Calculated properties

| crystal | space group | case | method | mean atomic volume [Å³ per atom] |
|---|---|---|---|---|
| Co4N | Pm-3m, cubic | spins ferromagnetic | GGA-PBEsol | 9.9 |
| Ni2InSb | P21 | at 3 GPa | LDA | 15.3 |
| GeSi2C2 | R3m, rhombohedral | at 3 GPa | GFN1-xTB (tight binding) | 13.8 |
| WMoN | I41md | +2% uniaxial strain along [110] | GGA-PBE | 12.2 |